Within ωB97M-V//r2SCAN+rVV10, the reaction Hf* + 4 F* + HNMe2(g) → Hf vacancy + HfF3(NMe2)(g) + HF(g) at a top Hf atom (originally bonded to 6 F) on amorphous-state HfF4 (1.39 nm² cell) (remark: r2SCAN+rVV10 missed its lab check on which materials etch; one site of one small amorphous model) is found to have an overall reaction energy per atom removed of 4.15 eV.
Within ωB97M-V//r2SCAN+rVV10, the etch reaction CoCl2(s) + 2 H2(g) → CoH2(g) + 2 HCl(g) of CoCl2 in its bulk form (space group R-3m) (remark: only r2SCAN+rVV10 has a lab check's verdict) is found to have an overall reaction energy per atom removed of 5.55 eV.
Within rev-vdW-DF2//r2SCAN+rVV10, the reaction Al* + 3 F* + 3 Zn(C2H5)2(g) → Al vacancy + Al(C2H5)3(g) + 3 ZnF(C2H5)(g) at a top Al atom (originally bonded to 3 F and 3 O) on fluorinated α-Al2O3(0001), with 10.2 F per nm² (in a rebuilt form of the surface, 1.37 nm² cell) (remark: r2SCAN+rVV10 missed its lab check on which materials etch; the starting site has a lower form; the surface has many rebuilt forms, and lower ones may exist) is found to have an overall reaction energy per atom removed of 6.22 eV.
The reaction Zn* + 2 F* + CF3COOH(g) → Zn vacancy + ZnF(CF3COO)(g) + HF(g) at a top Zn atom (originally bonded to 4 F and 1 O) on fluorinated wurtzite ZnO(10-10), with 11.9 F per nm² (1.34 nm² cell) was studied in rev-vdW-DF2//r2SCAN+rVV10 (remark: r2SCAN+rVV10 missed its lab check on which materials etch; the surface is metastable, as it has a lower form), where its overall reaction energy per atom removed equals 2.17 eV.